Computed values

ScNiSn (space group Pnma, orthorhombic), (101) slab
functional: PET-MAD
adsorption energy of whole CH4 by a learned potential, which relaxed the structures: -0.39 eV
energy of CH4's fragments side by side by a learned potential, which relaxed the structures: -0.52 eV